Calculated properties

Q: What does r2SCAN+U give for CaNiO<sub>2</sub> (Fd-3m)?
A: The cell volume per atom is 11.2 A^3/atom.

Task: estimate the r2SCAN+U result for NiIn2GeO6 (Pna21).
Answer: cell volume per atom 12.1 A^3/atom

Q: What does r2SCAN+rVV10 give for TaVSbTe6 (P-3, No. 147)?
A: The cell volume per atom is 29.4 A^3/atom.

Task: estimate the r²SCAN result for LiN<sub>2</sub>Sb (I-42d).
Answer: cell volume per atom 13.2 A^3/atom

Q: What does r²SCAN give for ordered V<sub>3</sub>Sb<sub>0.5</sub>P<sub>0.5</sub> (F4<sub>1</sub>32)?
A: The cell volume per atom is 13.5 A^3/atom.

Task: estimate the r²SCAN result for Ga<sub>2</sub>GeN<sub>4</sub>Sr (Pca2<sub>1</sub>).
Answer: cell volume per atom 13.1 A^3/atom

Q: What does r²SCAN give for LaO<sub>5</sub>RuSi (P2<sub>1</sub>/c) (NSP calculation)?
A: The cell volume per atom is 12.4 A^3/atom.

Q: What does r²SCAN give for B<sub>2</sub>Co<sub>2</sub>Ni (Cmmm)?
A: The cell volume per atom is 8.4 A^3/atom.

Q: What does r²SCAN give for BNTcZr (Cmcm)?
A: The cell volume per atom is 10.9 A^3/atom.

Q: What does r²SCAN give for Ir<sub>2</sub>Si<sub>3</sub> (P-4c2)?
A: The cell volume per atom is 14.4 A^3/atom.

Task: estimate the r²SCAN result for Ba<sub>3</sub>La<sub>2</sub>Sb<sub>4</sub> (P-1).
Answer: cell volume per atom 38.3 A^3/atom

Q: What does r²SCAN give for InO<sub>4</sub>Os (P2<sub>1</sub>/c)?
A: The cell volume per atom is 11.8 A^3/atom.